Simulation summary

At the r2SCAN+rVV10 level, IrPd2Ni3Si3 (Amm2) (remark: doubtful: it includes the strain energy of another functional's geometry) shows an enthalpy of mixing ΔH_mix from the P-62m end members PdNiSi and IrNiSi of -3.907 meV atom⁻¹.
According to r2SCAN+rVV10, Ir2PdNi3Si3 (Amm2) (remark: doubtful: it includes the strain energy of another functional's geometry) has an enthalpy of mixing ΔH_mix from the P-62m end members PdNiSi and IrNiSi of -6.763 meV atom⁻¹.